{"compound": "BaSiO3", "space_group": "C2/c", "method": "HSE06 hybrid DFT", "electronic permittivity": 2.62, "refractive index": 1.62, "birefringence": 0.033, "reflectance below the gap": 0.056, "electronic polarisability [Å³ per formula unit]": 7.16, "expt.": "BaSiO3 (amorphous): refractive index = 1.646 (at 589 nm)"}
{"compound": "Cu2MgSe4Ti", "space_group": "No. 121", "method": "r2SCAN meta-GGA", "electronic permittivity": 9.64, "ionic permittivity": 2.90, "refractive index": 3.10, "birefringence": 0.359, "reflectance below the gap": 0.263, "electronic polarisability [Å³ per formula unit]": 32.3}